Calculated properties

compound	system	method	remark	relative Gibbs energy of TS1 (Si-O bond forming and H transfer, 25 °C, separated reactants taken as zero) [kJ/mol]
Si–O bond cleavage in the silicon oxynitride cluster model SiF3-OSi(NH2)3 by HF2⁻ in aqueous solution	1 M etchant, 3 more waters treated explicitly, associative channel	PBE0-D3(BJ)/SMD//B3LYP-D4	this method missed its lab check; no saddle was found, so a constrained structure stands in for it	28.5